At the HSE06 on r2SCAN geometries level, an O atom (bonded to 3 In; 3.34 Å from the defect) at interstitial H (charge -1; as H on metal; nearest metals Ga at 1.6 Å, Zn at 1.7 Å, In at 3.3 Å, Ga at 3.4 Å and In at 3.4 Å) in low-density a-InGaZnO4 model with ρ = 5.24 g·cm⁻³ (remark: such values missed their lab check; a learned potential made the glass; usually not the lowest form at this charge) shows a quadrupole coupling C_Q of ¹⁷O of 5.33 MHz.
According to B3LYP-D4/C-PCM with no outer waters, [In(HO2)2(H2O)5]+ (solvent: water) (capped octahedral, singlet, ligand bound by 2 O, protonated at O ×2; ligand, in any protonation state: peroxide) has a bond length from In to the ligand's O of 2.134 Å, a shortest bond length from In to water of 2.268 Å and a longest bond length from In to water of 2.467 Å.
According to r2SCAN+rVV10, an antiparallel bilayer of HfS2 on H-MoTe2 with its upper layer shifted 5/6 of the cell's long diagonal from AbA AcB stacking (sites lettered from the bottom, anions in capitals, strained to a common lattice, AbA BaC is at 1/3) (remark: not checked against measurements; rough, as the gap is nearly or fully closed) has an energy relative to AbA BaC stacking of 38.02 meV per unit cell, an interlayer spacing between the facing atomic planes of 3.624 Å and an electrostatic potential step (vacuum above minus below) of -177.1 mV.
At the r2SCAN+rVV10 level, the reaction Ru(C5H5)* + H2 → RuH(C5H5)* + H* (with that H on an atom that held the fragment) on amorphous HfO2 with 6.7 OH per nm², carrying the product of O-H* + RuCp2 → O-Ru(C5H5)* + CpH (lateral cell area: 1.19 nm²) (remark: one patch of a glass that a learned potential made) shows a H-O distance at the transition state (a bond that the reaction forms) of 1.19 Å, a Ru-H distance at the transition state (a bond that the reaction forms) of 1.73 Å, a H-H distance at the transition state (a bond that the reaction breaks) of 1.12 Å, a lower bound on the transition state's imaginary frequency of 823 cm-1 and a zero-point correction to the transition-state energy (relative to the separated reactants) of 0.09 eV.
According to PBEsol on r2SCAN geometries, Tl on Ga's site at the coherent twin boundary on (111) in GaSb (F-43m) (a rotation twin, charge 0) (remark: not checked against measurements) has a segregation energy (on the site nearest the fault plane, negative if bound) of -0.026 eV.
According to LAK on r2SCAN geometries, β-Ga2O3 (C2/m) with Ti on 4.17% of the Ga sites (1.6×10²¹ cm⁻³) (periodic array of neutral dopants, site beside 6 O, at the undoped r2SCAN lattice, site symmetry m, no spin-orbit coupling) (remark: not checked against measurements; dopant states pin the Fermi level, so the carrier count is an estimate) has a magnetic moment per dopant of 0.96 μB, a magnetic moment on Ti of 0.85 μB and a magnetic moment on Ti's neighbors of -0.02 μB.
According to CCSD(T) with measured sublimation enthalpies, the reaction Ru(acac)2(CO)2(g) + 18 H2O(g) → Ru(s) + 12 CO2(g) + 25 H2(g) (acac: acetylacetonate) has a reaction enthalpy at 298 K of 8.11 eV.
According to r2SCAN-D4//ωB97X-D3(BJ), the electron-induced cleavage of a free Co(CO)(NO)(OH2) molecule into neutral Co(CO)(NO), the H2O⁺ fragment ion and 2 outgoing electrons (remark: not checked against measurements) has a thermochemical threshold energy at 0 K of 13.25 eV.
According to DFT (PBEsol), Ga2Se3 (monolayer, structure type α-In2Se3) (under +4% biaxial strain, relaxed from a polar initial structure, fourfold-coordinated metal at the bottom and sixfold-coordinated metal on top) (remark: not checked against measurements) has a valence band maximum relative to the vacuum above of -6.288 eV and a conduction band minimum relative to the vacuum above of -5.542 eV.
At the r2SCAN meta-GGA level, an O vacancy holding one H in amorphous Ga-Zn oxide (Ga:Zn = 5:1) (charge 0, with H bonded to Ga at 1.68 Å, Zn at 1.76 Å, and 2.43 Å from the nearest O) (remark: a learned potential made the glass) shows a Bader charge of H of -0.44 e.
At the r2SCAN+rVV10 level, Rh(100) slab, initially bare, with O surface coverage of 7.0 atoms per square nanometre (lateral cell area of 1.15 nm²) (remark: its electronic state is in doubt; this method missed its lab check on level shifts) shows a work function of 5.78 eV and a change in work function from the unmodified surface of 0.57 eV.
At the harmonic transition-state theory on RPBE//rev-vdW-DF2 level, the surface reaction Al(CH3CH(CH2)CH3)2Cl(ads) → Al(CH3CH(CH2)CH3)2(ads) + Cl(ads) on IrAl(110) with mixed Al/Ir termination (remark: the saddle has no imaginary mode on a rigid slab; the saddle is mainly another motion than the bond's breaking) shows a log10 of the backward rate constant in s⁻¹ (300 °C, per site at unit coverages) of 10.7 and a log10 of the reaction probability per collision from the gas (300 °C) of -6.0.